Simulation summary

Task: estimate the DFT (r2SCAN) result for LaCuZnAl2 (space group I-4m2) (on the lattice of LaAuZnAl2).
Answer: near-Fermi-level density of states (DOS, window half-width ≈ 0.2 eV) 0.411 states/eV per atom, direction-averaged ω_p 5.255 eV, Drude plasma frequency for light polarized in the basal plane 5.074 eV, c-axis Drude plasma frequency 5.597 eV, directionally averaged resistivity–mean free path product 13.72 10⁻¹⁶ Ω m² and ρ_0λ within the basal plane 14.72 10⁻¹⁶ Ω m²

Q: What does DFT (PBEsol) give for cubic La3RuSb (space group Pm-3m)?
A: The near-Fermi-level density of states (DOS, window half-width ≈ 0.2 eV) is 0.864 states/eV per atom, the Hill-averaged shear modulus G_H is 24.09 GPa, the Young's modulus (Voigt–Reuss–Hill average) is 63.68 GPa, the Poisson's ratio (Voigt–Reuss–Hill average) is 0.322, the aggregate compressional wave velocity V_P is 3.638 km/s and the S-wave velocity of the polycrystalline material is 1.865 km/s.

Task: estimate the DFT (PBEsol) result for MgYZn2 (space group Fm-3m).
Answer: near-Fermi-level density of states (DOS, window half-width ≈ 0.2 eV) 0.351 states/eV per atom, average Fermi velocity 7.682 10⁵ m/s, direction-averaged ω_p 5.530 eV and directionally averaged resistivity–mean free path product 13.05 10⁻¹⁶ Ω m²

Q: What does MS-B86bl give for orthorhombic In3Sn (space group Pmmn) (remark: doubtful)?
A: The near-Fermi-level density of states (DOS, window half-width ≈ 0.2 eV) is 0.453 states/eV per atom.

Task: estimate the DFT (r2SCAN) result for CuAl2Se4 (space group P-42m).
Answer: near-Fermi-level density of states (DOS, window half-width ≈ 0.2 eV) 0.595 states/eV per atom

Task: estimate the hybrid DFT (HSE06) result for orthorhombic Sc3As2S (space group Immm) (pressure: 5 GPa).
Answer: near-Fermi-level density of states (DOS, window half-width ≈ 0.2 eV) 0.216 states/eV per atom

Task: estimate the DFT (PBEsol) result for MgRh5 (space group P-62m) (+2% biaxial strain in the (0001) plane, other dimensions held).
Answer: near-Fermi-level density of states (DOS, window half-width ≈ 0.2 eV) 1.311 states/eV per atom, strain energy E_s 16.42 meV per atom and average in-plane stress (tensile positive) 8.781 GPa

Task: estimate the HISS result for tetragonal TiGa2Al3 (space group P-4m2).
Answer: near-Fermi-level density of states (DOS, window half-width ≈ 0.2 eV) 0.239 states/eV per atom

Q: What does r2SCAN+SOC give for hexagonal VNbC2 (space group P-6m2) (lattice parameters set to TaNbC2 values)?
A: The near-Fermi-level density of states (DOS, window half-width ≈ 0.2 eV) is 0.638 states/eV per atom and the average Fermi velocity is 4.071 10⁵ m/s.

Task: estimate the hybrid DFT (HSE06) result for orthorhombic Sc2Ni2Sn (space group Cmmm).
Answer: near-Fermi-level density of states (DOS, window half-width ≈ 0.2 eV) 0.390 states/eV per atom

Task: estimate the SCAN+rVV10 result for TiP-type ZrAs (space group P63/mmc) (+3.6% shear strain between [11-20] and [0001]).
Answer: near-Fermi-level density of states (DOS, window half-width ≈ 0.2 eV) 0.304 states/eV per atom, strain energy E_s 9.637 meV per atom and shear stress component 4.233 GPa

Q: What does MS1 give for tetragonal CoAl4 (space group I4/mmm)?
A: The near-Fermi-level density of states (DOS, window half-width ≈ 0.2 eV) is 0.380 states/eV per atom.

Task: estimate the DFT (r2SCAN) result for hexagonal W2RhC (space group P6_3/mmc).
Answer: near-Fermi-level density of states (DOS, window half-width ≈ 0.2 eV) 0.566 states/eV per atom

Q: What does DFT (LDA) give for tetragonal Ti3B2 (space group P4/mbm) (lattice parameters set to V3B2 values)?
A: The near-Fermi-level density of states (DOS, window half-width ≈ 0.2 eV) is 0.907 states/eV per atom.

Task: estimate the DFT (PBEsol) result for tetragonal Ti5WZn2 (space group I4/mmm).
Answer: near-Fermi-level density of states (DOS, window half-width ≈ 0.2 eV) 1.383 states/eV per atom, elastic constant C11 224.0 GPa, elastic constant C12 74.56 GPa, elastic constant C13 115.9 GPa, elastic constant C33 152.5 GPa and elastic constant C44 65.42 GPa

Q: What does optB88-vdW give for orthorhombic CaRu2C2 (space group Fddd)?
A: The near-Fermi-level density of states (DOS, window half-width ≈ 0.2 eV) is 0.210 states/eV per atom.